Simulation summary

rhombohedral MoS2, interstitial aluminum
functional: HSE06
remark: a charge may not be stable; a lower state may be missing; this method missed its lab check
(3+/2+) charge transition level above the VBM: 0.18 eV
(3+/2+) charge transition level below the CBM: 1.15 eV

clean silicon (001) 2×1 surface with one tin atom in the nearest like top-layer site not bonded to the site, reaction SiH3CH3(g) → SiH2CH3* + H* (dissociative adsorption) at the two atoms of one dimer (bare Si and bare Si), slab model with a 2.36 nm² lateral cell
functional: r²SCAN+rVV10
Si-Si internuclear distance across the new bond in the optimized product structure: 2.34 Å
new H-Si bond length in the product: 1.49 Å

amorphous In-Ga-Zn oxide (In:Ga:Zn = 4:1:1), O atom (bonded to 2 Ga and 1 Zn; 2.82 Å from the defect) at an O vacancy holding one H (charge -1; as H on metal; the missing O was bonded to 3 In and 1 Ga; nearest metals In at 2.2 Å, In at 2.2 Å, Ga at 2.6 Å, In at 2.9 Å and In at 3.0 Å)
functional: r2SCAN
remark: not checked against measurements; a learned potential made the glass; metals trap two of the electrons, and in HSE06 such forms are almost never as stable as charge +1; includes a lasting rearrangement of the glass; without the cell's charged background, about 0.2 eV higher per unit of positive charge; with the core hole its sign may differ
O 1s binding energy shift in the initial-state approximation, relative to the O mean in the pristine film: 0.54 eV
O 1s binding energy shift in the initial-state approximation, relative to the same atom without the defect: 0.62 eV

Ru (0001), bare, tetrakis(dimethylamido)hafnium adsorbed on a full inhibitor layer of 2,2,6,6-tetramethyl-3,5-heptanedione (enol) (bound by Hthd → C11H19O2* + ½ H2; 1.9 per nm²), less one molecule per cell,, 1.57 nm² of surface per supercell
functional: optB88-vdW//r²SCAN+rVV10
remark: not checked against measurements
E_ads of the molecule (negative = bound): -1.38 eV

amorphous InGaZnO4, H atom (neighbours Ga at 1.83 Å (which has 5 O), In at 1.88 Å (4 O); nearest O at 2.54 and 2.57 Å) at interstitial H (charge -1; as H on metal; nearest metals Ga at 1.8 Å, In at 1.9 Å, Ga at 2.7 Å, Zn at 3.0 Å and In at 3.1 Å)
functional: HSE06 on r²SCAN geometries
remark: such values missed their lab check, which had only other elements; a learned potential made the glass; usually not the lowest form at this charge
²H quadrupole coupling constant C_Q: 0.058 MHz
quadrupolar asymmetry parameter ηQ: 0.29

amorphous oxide of In and Zn in the atomic ratio 2:1, O atom (bonded to 3 In; 3.28 Å from the defect) at an O vacancy holding one H (charge +1; as H on metal; the missing O was bonded to 3 In; nearest metals In at 2.0 Å, In at 2.1 Å, In at 2.8 Å, In at 3.3 Å and In at 3.7 Å)
functional: HSE06 on r²SCAN geometries
remark: such values missed their lab check; a learned potential made the glass
C_Q(¹⁷O): 4.52 MHz

GaPd2Y (Pnma), structure relaxed with r2SCAN, axes chosen so that a > b > c
functional: HSE06 + Boltzmann transport with a constant mean free path
remark: the same calculation in r2SCAN missed its lab check
apparent carrier conc. n_Hall at 295 K (from magnitude of avg. RH): 2.37 ×10²² cm⁻³
carrier Hall mobility normalised to a mean free path of 1 nm at 295 K: 1.61 cm2/V·s

amorphous In-Ga-Zn oxide (In:Ga:Zn = 10:1:1), O atom (neighbours Ga at 1.88 Å (which has 5 O), In at 2.18 Å (5 O), In at 2.31 Å (7 O); 2.91 Å from the defect) at an O vacancy holding two H (charge 0; as two H on metals; the missing O was bonded to 3 In and 1 Zn; nearest metals In at 2.1 Å, In at 2.2 Å, Zn at 2.3 Å, In at 3.1 Å and In at 3.2 Å)
functional: r2SCAN
remark: such values missed their lab check; a learned potential made the glass
C_Q(¹⁷O): 3.84 MHz
quadrupolar asymmetry parameter ηQ: 0.24

aqueous cleavage of the Ge-S bond of Ge(OH)3-SGeH3 (a cluster model of sulfur-passivated germanium) by HF2⁻, 3 additional explicit H₂O, etchant at 1 mol L⁻¹, associative reaction path
functional: r²SCAN-D4/SMD//B3LYP-D4
remark: this method missed its lab check
free energy of the pre-reaction complex with respect to the isolated reactants at 25 °C: -4.4 kJ/mol
G(TS1) − G(separated reactants) for Ge–F formation at 25 °C: 35.9 kJ/mol
Gibbs free energy of the intermediate (adduct) relative to the separated reactants at 25 °C: 13.5 kJ/mol
ΔG_TS2 relative to the free reactants (Ge-S breaking, T = 25 °C): 49.9 kJ/mol
Gibbs free energy of the product complex relative to the separated reactants at 25 °C: 2.9 kJ/mol

a-HfO2, one He atom, bottleneck geometry for a single cell: centre to nearest atom of the empty glass 1.38 Å, ring composition 4 Hf and 4 O, shortest guest–glass separation He···O 1.94 Å
functional: r²SCAN on r²SCAN+rVV10 geometries
remark: not checked against measurements; a learned potential made the glass; bonds of the glass change
gas permeation barrier, taken as the maximum insertion energy along the easiest path through the glass with respect to the free gas: 2.31 eV
migration barrier from the lowest-energy site to the highest saddle point on the most favorable path through the glass: 1.85 eV

Rh(CH2CHCH2)3* → Rh(CH2CHCH2)2(CH2CHCH)* + H* on Rh(111) precovered with 5.1 O/nm², slab area 1.57 × 10⁻¹⁴ cm² per cell
functional: harmonic transition-state theory on optB88-vdW//rev-vdW-DF2
remark: the same calculation in rev-vdW-DF2 missed its lab check on clean surfaces' barriers; may be too fast, as any rise to the separated fragments isn't counted
log10(kf/s⁻¹) at 200 °C: 4.9
log10(kf/s⁻¹) at 300 °C: 6.3
log10(kf/s⁻¹) at 400 °C: 7.3

gas-phase dissociative ionization e⁻ + YCl2(SMe) → YCl(SMe)⁺ + Cl + 2 e⁻
functional: CCSD(T)//ωB97X-D3(BJ)
remark: not checked against measurements
minimum energy thermochemically required for the reaction at 0 K: 11.55 eV